gaseous AsO2F, name: fluorodioxoarsenic by ωB97M-V without VV10//ωB97X-D3(BJ) (remark: not checked against measurements) → static isotropic electronic polarizability α_iso 5.04 Å^3
a shorted capacitor of wurtzite Al0.67Sc0.33N (0001) between Ti-ended TiN(111) electrodes, 12 cation planes thick, ordered alloy with zigzag chains of the rarer cation, rock-salt TiN strained to fit the film, abrupt single-domain model by r2SCAN+rVV10 (remark: this method missed its lab check; the electrode is strained by up to 5.6%; includes any change in the interface's bonding) → n-type Schottky barrier for P away from the electrode relative to P toward it -1.07 eV, switching-induced shift of the electron injection barrier, extrapolated to a thick film (P away from minus toward the electrode) -1.01 eV, screening length λ_eff -0.042 Å
initially bare a-Al₂O₃ with 2.7 HF adsorbed per nm², 1.11 nm^2 surface supercell by r2SCAN+rVV10 (remark: a rebuilt layer, which a real surface needn't reach; from a provisional projection; one patch of a glass that a learned potential made) → mean F-Al ICOHP for added fluorine bonded to 1 Al -7.64 eV, ICOBI bond index of the F–Al bonds, averaged over added F with Al coordination number 1 0.63
reaction COH* → OH* + C* on Si-terminated hexagonal MoSi2(10-11) by RPBE//rev-vdW-DF2 (remark: not checked against measurements) → reaction energy with each species adsorbed separately -1.23 eV
beta-Si₃N₄, tin atom occupying a silicon lattice site, charge-neutral by DFT-r2SCAN → off-center displacement of Sn 0.09 Å
amorphous mixed oxide of indium, gallium and zinc in the atomic proportions 1:3:2, Ga atom (bonded to 4 O; 3.67 Å from the defect) at an O vacancy holding one H (charge +1; as H on metal; the missing O was bonded to 2 In, 1 Ga and 1 Zn; nearest metals In at 2.1 Å, In at 2.2 Å, Ga at 2.2 Å, Zn at 2.6 Å and Zn at 3.6 Å) by DFT-r2SCAN (remark: such values missed their lab check; a learned potential made the glass) → ⁷¹Ga quadrupolar coupling constant C_Q 10.9 MHz, electric-field-gradient (EFG) asymmetry η 0.77
Si3Ge (P-4m2) with C on 2.08% of the Si sites (7.5×10²⁰ cm⁻³), ordered alloy, periodic array of neutral dopants, site beside 4 Si, at the undoped r2SCAN lattice, site symmetry -42m, no spin-orbit coupling by LAK on r2SCAN geometries (remark: not checked against measurements; another form is close in energy, and other methods may prefer it) → number of mobile carriers per dopant in the bands of the host 0.00
gas-phase reaction Zn(CH₃)₂ + CH₃OH → Zn(CH₃O)(CH₃) + CH₄ by ωB97X-D3(BJ) → ΔS‡(298 K, 1 bar) relative to separated reactants on the singlet surface -132.8 J/(mol K), vibrational zero-point component of Δ‡H on the singlet PES referenced to the separated reactants -8.1 kJ/mol